| Formula | System | Functional | Remark | Result |
|---|---|---|---|---|
| amorphous SiO2 surface bearing 4.1 OH groups per nm² | reaction O-[C3H9Si]* + InMe3 → O-InMe2* + [C3H9Si]Me (InMe3 = trimethylindium) at a full inhibitor layer of (dimethylamino)trimethylsilane (bound by SiMe3(NMe2) + H* → SiC3H9* + C2H7N; 2.8 per nm²), less one molecule per cell,, at a gas pressure of 10 Pa, in a 1.45 nm² simulation cell | transition-state theory on r²SCAN+rVV10 | not checked against measurements; one patch of a glass that a learned potential made; the slab has a lower form; with estimated vibrations | log10 of the net rate per site in s⁻¹, ignoring competing reactions (150 °C) -19.3; log10 of the net rate per site in s⁻¹, ignoring competing reactions (250 °C) -16.0; log10 of the net rate per site in s⁻¹, ignoring competing reactions (350 °C) -13.7 |
| ruthenium (0001) with 100% of its fcc hollows filled by adsorbed H | reaction HfCp(NMe2)3 → C11H22HfN3* + H* (by C-H scission; HfCp(NMe2)3 = (cyclopentadienyl)tris(dimethylamido)hafnium), at a gas pressure of 10 Pa, in a 1.01 nm² simulation cell | transition-state theory on r²SCAN+rVV10 | this method missed its lab check on sticking probabilities; a lower, reacted state exists; another reaction may be faster; assumes that the H is carried off | log10 of the net rate per site in s⁻¹, ignoring competing reactions (150 °C) -4.0; log10 of the net rate per site in s⁻¹, ignoring competing reactions (250 °C) -3.6; log10 of the net rate per site in s⁻¹, ignoring competing reactions (350 °C) -3.4; log10 of the net rate per site in s⁻¹, ignoring competing reactions (450 °C) -3.1 |
| a-Si3N4 with 4.3 NH2/nm² and 4.3 NH/nm² | reaction Mo(CO)6 → Mo(CO)5* + CO at a full inhibitor layer of butylamine (bound by BuNH2 → C4H11N*; 1.7 per nm²), at a gas pressure of 10 Pa, in a 1.16 nm² simulation cell | transition-state theory on HSE06-D3(BJ)//r²SCAN+rVV10 | not checked against measurements; its edge-sharing tetrahedra may be unusually reactive; one patch of a glass that a learned potential made; the reference layer relaxed to a lower form; the slab has a lower form; with estimated vibrations | log10 of the net rate per site in s⁻¹, ignoring competing reactions (150 °C) -6.2; log10 of the net rate per site in s⁻¹, ignoring competing reactions (250 °C) -5.0; log10 of the net rate per site in s⁻¹, ignoring competing reactions (350 °C) -4.2 |